TPSSh run on scandium sesquisulfide (Sc2S3) [R-3c, No. 167] finished: theoretical energy band gap = 2.33 eV; vs measured: Sc2S3 (Fddd): band gap 2.8 eV
r2SCAN meta-GGA run on KNaCd2Bi2 [P4mm] finished: mass density = 6.122 g/cm^3, average nearest-neighbor distance ⟨dNN⟩ = 3.192 Å, a-axis length = 4.808 Å, unit-cell parameter c = 8.269 Å, mean Cd-site bond distance (CN = 4) = 3.043 Å
r2SCAN meta-GGA run on Mn2CoZn [P4mm, No. 99], -1.5% equibiaxial strain in (100) finished: atomic volume = 13.3 Å³/atom
r2SCAN meta-GGA run on Ta3Pd2 [I4/mmm, No. 139], -2% equibiaxial strain in (001) finished: atomic volume = 16.5 Å³/atom
PET-OMat-S (machine-learned potential) run on ScInN2 [P4/nmm] finished: bulk modulus B0 = 177 GPa
DFT (PBEsol) run on Sc3ZnGa2 [P4/mmm, No. 123] finished: lowest optical-branch frequency at the BZ center (negative for an imaginary mode) = 108.0 cm^-1, phonon-induced electrical resistivity parallel to the basal plane at 300 K = 23.41 μΩ-cm, c-axis resistivity due to electron-phonon scattering at 300 K = 42.65 μΩ-cm, electron-phonon coupling constant λ = 0.188, electron mean free path (EMFP) at 300 K = 7.982 nm
HSE06 hybrid DFT run on ScInGa2N4 [Cm, No. 8] finished: theoretical energy band gap = 2.46 eV
AK13 run on BaInSb [P3m1] (remark: doubtful) finished: electron effective mass m* = 0.22 m₀